DFT results

crystal  symmetry  system  theory  remark  result
Nb  Im-3m, cubic  substitutional Ti  r2SCAN  -  q_Bader(Ti) 0.93 e; local magnetic moment on Ti 0.0 μB; relaxation volume ΔV_rel -1.0 Å³; nearest Ti–Nb separation 2.87 angstrom
(001)-oriented anatase TiO2 after surface hydroxylation (4.7 × 10¹⁴ terminal OH groups/cm²)  -  surface Ti atom (bonded to 4 O, and to O of the adsorbate; 1.5 Å below the adsorbate-free surface's top heavy atom) beside the adsorbed product of the step OH* + CF3COOH → O2CCF3* + H2O, at a coverage of 0.78/nm²  r2SCAN on r2SCAN+rVV10 geometries  the real surface's full reconstruction is left out; the product may have lower forms  Ti Bader charge (ground state) 2.30 e; QTAIM charge of Ti in the presence of the core hole, including the hole's charge 2.09 e
clean TiC(100)  -  surface Ti atom (bonded to 6 C; 2.2 Å below the surface's top heavy atom; one of 13 alike)  r2SCAN on r2SCAN+rVV10 geometries  -  Ti Bader charge (ground state) 1.75 e; QTAIM charge of Ti in the presence of the core hole, including the hole's charge 1.44 e
orthorhombic-phase Hf0.5Zr0.5O2 with TiN(111) top and bottom electrodes and 5.6 O atoms added per nm²  -  Ti atom (bonded to 1 H at 1.74 Å and 5 N at 2.14 to 2.20 Å; bonded to the added H; 2.3 Å into the electrode from the electrode's outer plane that the polarization points towards) at interstitial H (2.6 Å into the electrode from the electrode's outer plane that the polarization points towards) in a stack  r2SCAN  one small model of the interface; the oxide has a head-to-head domain wall  Ti Bader charge (ground state) 1.74 e
bare TiN(100)  -  surface Ti atom (bonded to 5 N, and to C of the adsorbate; 0.1 Å below the adsorbate-free surface's top heavy atom) beside intact adsorbed GaMe3, coverage 0.86 per nm²  r2SCAN on r2SCAN+rVV10 geometries  -  Ti Bader charge (ground state) 1.82 e; QTAIM charge of Ti in the presence of the core hole, including the hole's charge 1.44 e
clean (001)-oriented C54 TiSi2 surface  -  surface Ti atom (bonded to 8 Si, and to C of the adsorbate; level with the adsorbate-free surface's top heavy atom; one of 2 alike) beside intact adsorbed C2H4, at a coverage of 0.64/nm²  r2SCAN on r2SCAN+rVV10 geometries  the thin slab distorts; the surface is metastable, as it has a lower form  Ti Bader charge (ground state) 1.22 e; QTAIM charge of Ti in the presence of the core hole, including the hole's charge 0.82 e
MoSi2  I4/mmm  Ti on Si's site  r2SCAN  -  q_Bader(Ti) 1.32 e; local magnetic moment on Ti 0.0 μB; relaxation volume ΔV_rel 5.4 Å³; nearest Ti–Si separation 2.61 angstrom; nearest Ti–Mo separation 2.64 angstrom
monoclinic HfO2(010) between TiN(001) electrodes with 7.5 more O per nm²  -  Ti atom (bonded to 2 O at 1.87 to 2.01 Å and 5 N at 2.09 to 2.40 Å; in the electrode's outer plane) in a stack  r2SCAN  one small model of the interface  Ti Bader charge (ground state) 2.11 e
Ag  Fm-3m, cubic  Ti_Ag at the (111) intrinsic stacking fault  r2SCAN  -  titanium Bader net charge at the nearest site to the fault plane 1.31 e; distance between titanium and its closest atom, for Ti on the site nearest the fault plane 2.889 angstrom; Q_Bader(Ti), far from the fault 1.31 e; nearest-neighbor distance of Ti far from the fault 2.897 angstrom; ΔV_rel at a site remote from the fault plane 0.3 Å³
Ti3AlC(001)/m-HfO2(001)/Ti3AlC(001) stack  -  Ti atom (bonded to 1 C at 2.13 Å, 1 O at 2.41 Å and 4 Al at 2.76 to 3.10 Å; bonded to the added O; in the electrode's outer plane) at interstitial O (2.1 Å into the monoclinic HfO2(001) from the electrode's outer plane) in a stack  r2SCAN  one small model of the interface; includes a wider rearrangement of the stack; the stack's own moments are left out  Ti Bader charge (ground state) 1.11 e
amorphous SiO2 with 4.1 OH per nm²  -  Ti atom (bonded to 4 F, and to 2 O of the surface) of intact adsorbed TiF4, coverage 0.69 per nm²  r2SCAN on r2SCAN+rVV10 geometries  one small patch, and a learned potential made the glass; the surface is metastable, as it has a lower form; less sure, as electrons probably drifted into a level that the hole pulls down  QTAIM charge of Ti in the presence of the core hole, including the hole's charge 2.29 e; change in adsorbate Bader electron population from the ground state to the core-hole state (overestimates electron transfer) 0.35
single Ti atom on freestanding 1H-MoS2 monolayer with one S vacancy in the top S layer  -  adatom arriving from the upper side, at its relaxed position  r2SCAN+rVV10  -  net atomic charge of Ti from Bader analysis 1.20 e; Hirshfeld moment on Ti 0.00 μB; total magnetic moment 0 μB; closest Ti–Mo distance 2.54 angstrom; closest Ti–S distance 2.66 angstrom
intermetallic RuAl  Pm-3m, cubic  titanium on an aluminum site at an antiphase domain boundary lying on (112), 1/2[11-1] shift, after a sideways translation away from the ideal geometry  r2SCAN  -  titanium Bader net charge at the nearest site to the fault plane 1.34 e; distance between titanium and its closest atom, for Ti on the site nearest the fault plane 2.501 angstrom; Q_Bader(Ti), far from the fault 1.50 e; nearest-neighbor distance of Ti far from the fault 2.603 angstrom; ΔV_rel at a site remote from the fault plane 2.4 Å³
isolated Ti atom on substrate-free 1H-WS2 single layer with a same-side S vacancy pair on nearest-neighbour sites of the upper face  -  adsorbed state for incidence from below  r2SCAN+rVV10  -  net atomic charge of Ti from Bader analysis 1.30 e; Hirshfeld moment on Ti 1.81 μB; total magnetic moment 2 μB; closest Ti–S distance 2.38 angstrom; closest Ti–W distance 3.04 angstrom
Ta-site Ti in amorphous Ta36Si14N50  -  site average  r2SCAN  a learned potential made the glass  net atomic charge of Ti from Bader analysis 1.76 e; V_Bader(Ti) 8.3 Å³; Ti magnetic moment 0.0 μB; distance between Ti and the closest atom 1.97 angstrom
amorphous Al2O3 between TiN(001) electrodes with 5.2 more O per nm²  -  Ti atom (bonded to 6 N at 2.11 to 2.17 Å; 4.3 Å into the electrode from the electrode's outer plane) in a stack  r2SCAN  one small model of the interface; the stack has a lower, rebuilt form  Ti Bader charge (ground state) 1.80 e